compound; system; theory; remark; result
uncoated wurtzite-phase ZnO (101̄0); ordered monolayer of the carboxylic acid C19H38O2 (R-COOH → RCOO* + H*, R = octadecyl, H* on a surface anion); BEEF-vdW on rev-vdW-DF2 geometries; "not checked against measurements; a small difference, which magnifies errors"; "energy change per molecule added on taking the packing density from 2.98 to 3.98 per nm² (negative if energy is released) -2.6 eV; energy change per molecule added on taking the packing density from 3.98 to 4.47 per nm² (negative if energy is released) -2.6 eV"
pristine Ta(110); ordered monolayer of the alcohol C10H5F17O (R-OH → RO* + ½ H2, R = 1H,1H,2H,2H-perfluorodecyl); r2SCAN+rVV10 on rev-vdW-DF2 geometries; "not checked against measurements; a small difference, which magnifies errors"; "energy change per molecule added on taking the packing density from 2.61 to 3.26 per nm² (negative if energy is released) -3.8 eV; energy change per molecule added on taking the packing density from 3.26 to 3.72 per nm² (negative if energy is released) -2.6 eV"